Computed values

HSE06 on r2SCAN geometries predicts that a Zn atom (bonded to 4 O; 2.62 Å from the defect) at interstitial H (charge -1; as a hydroxyl; nearest metals Ga at 2.4 Å, In at 2.5 Å, Ga at 2.5 Å, Zn at 2.6 Å and Zn at 2.6 Å) in amorphous 5:1:6 indium-gallium-zinc oxide (remark: such values missed their lab check; a learned potential made the glass; it may ionize in a larger cell; metals trap two of the electrons, and in HSE06 such forms are almost never as stable as charge +1; includes a lasting rearrangement of the glass) has a quadrupole coupling C_Q of ⁶⁷Zn of -5.6 MHz. transition-state theory with Eckart tunneling on ωB97M-V//ωB97X-D3(BJ) gives MoCl2F3 + HF → MoClF4 + HCl (gas-phase protonolysis) (remark: this method missed its lab check on rates) a log10 of the reaction probability per collision (100 °C, high-pressure limit) of -4.0, a log10 of the reaction probability per collision (200 °C, high-pressure limit) of -4.1, a log10 of the reaction probability per collision (300 °C, high-pressure limit) of -4.2 and a log10 of the reaction probability per collision (400 °C, high-pressure limit) of -4.2. HSE06 ΔSCF on r2SCAN+rVV10 geometries gives an N atom (in C10H30N5Ta; bonded to 2 C and Ta, and to Hf of the surface; N-C 1.47 Å, N-Ta 2.32 Å, N-surface Hf 2.16 Å) of reacted Ta(NMe2)5 (split into C8H24N4Ta (on Hf and O) and C2H6N (on Hf)) on bare (001) surface of monoclinic HfO2 (at a coverage of 0.95/nm²) (remark: not checked against measurements; the surface is metastable, as it has a lower form; includes a rearrangement of the slab; other products may be lower) a core-level N 1s binding-energy shift (relative to N bonded to 2 C and Ta in gaseous Ta(NMe2)5, a mean over 5 such atoms) of 0.71 eV. harmonic transition-state theory on r2SCAN+rVV10//rev-vdW-DF2 predicts that the reaction MoO2Br2* + Si* → MoO2Br* + SiBr* on Si-terminated Mo3Si(110) precovered with 17.7 Si per nm² (1.35 nm² cell) (remark: the same calculation in rev-vdW-DF2 missed its lab check on clean surfaces' barriers; the surface itself rearranges; an adsorbed state may be short-lived; the layer rearranges into a higher form than its reference, and a lower one may exist; the search may have missed a lower arrangement of the layer; a lower path, on which other bonds change too, may exist; a lower minimum lies just before the saddle) has a log10 of the forward rate constant in s⁻¹ (200 °C, per site at unit coverages) of 8.6, a log10 of the forward rate constant in s⁻¹ (300 °C, per site at unit coverages) of 9.3 and a log10 of the forward rate constant in s⁻¹ (400 °C, per site at unit coverages) of 9.7. PBEsol ΔSCF on r2SCAN+rVV10 geometries predicts that a C atom (bonded to 2 H, C and S) of intact adsorbed EtSH on bare (100)-oriented copper surface (at a coverage of 0.99/nm²) (remark: its lab check passed, but had no case like this) has a core-level C 1s binding energy (from the Fermi level, calibrated to one measured line) of 285.47 eV. HSE06 on r2SCAN geometries gives a Zn atom (bonded to 5 O; to 4 O without the defect; 2.51 Å from the defect) at interstitial H (charge -1; as a hydroxyl; nearest metals Zn at 2.5 Å, Zn at 2.5 Å, In at 2.6 Å, In at 2.9 Å and In at 3.1 Å) in amorphous oxide of In and Zn in the atomic ratio 1:1 (remark: such values missed their lab check; a learned potential made the glass; it may ionize in a larger cell; metals trap two of the electrons, and in HSE06 such forms are almost never as stable as charge +1; includes a lasting rearrangement of the glass) a quadrupole coupling C_Q of ⁶⁷Zn of -19.6 MHz. PBEsol on r2SCAN+rVV10 geometries gives a ferroelectric Pca2_1 HfO2(001) film sandwiched between Ti-terminated TiN(111) electrodes under short-circuit conditions (8 cation planes thick, rock-salt TiN strained to fit the film, abrupt single-domain model, polarization counted from cubic fluorite, with 1 O removed for each outermost cation at its top interface, polarized away from the top interface) (remark: not checked against measurements; an energy is sensitive to spin; includes any change in the interface's reconstruction) an energy change from the stoichiometric interface (relative to O2 at 0 K, uncorrected) of 5.37 eV per O removed. HSE predicts that Al on W's site beside a vacancy of Se in free-standing monolayer 2H-WSe2 (remark: a charge is only barely stable; such values missed their lab check) has a transition level above valence band (+1/0) of 0.14 eV, a transition level below conduction band (+1/0) of 1.94 eV and a transition level relative to the vacuum level (+1/0) of -5.34 eV. HISS gives the chlorine-on-oxygen substitutional defect in InGaZnO4 (amorphous) (O site, original bond lengths 1.86 Å (Ga), 1.97 Å (Zn), 2.21 Å (In)) (remark: a learned potential made the glass; not checked against measurements; one site in one model; includes a lasting rearrangement of the glass) a reaction energy of filling the O vacancy (negative if favourable) (from ½Cl2, charge 0 when empty and +1 when filled, Fermi level at the conduction band minimum) of -2.04 eV and a reaction energy of filling the O vacancy (negative if favourable) (from ½Cl2, charge +2 when empty and +1 when filled, Fermi level at the conduction band minimum) of -2.80 eV. HSE predicts that interstitial H near the Ge(001)/HfO2 interface (2.3 Å inside the Ge at interface 2, the lower (001) face against HfO2, bonds to 2 Ge in the +1 charge state and to 1 Ge in the -1 charge state) (remark: one site in one model; one charge is only metastable; its depth differs with its charge; this method missed its lab check; includes rebonding) has a mass-weighted displacement ΔQ between the charge states (+1/-1) of 20.7 amu^½ Å. rev-vdW-DF2//r2SCAN+rVV10 gives the etch step (*F)(*P)(*PF)2InF2 → the surface without it + InF3(g) (InF3 leaving; once the site has reacted with 3 F2) on InP(110) at zero adsorbate coverage (1.47 nm^2 surface supercell) (remark: not checked against measurements; a lower path may exist; it's only for a move to another site; other bonds change too; the saddle may be that of another motion) an overall barrier (largest rise from any state to a later one, desorption included) of 2.16 eV. rev-vdW-DF2 gives the reaction NiCp(NO)* → Ni(Cp)* + NO* on Si-terminated NiSi2(111) precovered with 5.2 I per nm² (1.15 nm² cell) (remark: this method missed its lab check on clean surfaces' barriers) an energy of the transition state relative to the gas-phase reactant of -0.22 eV.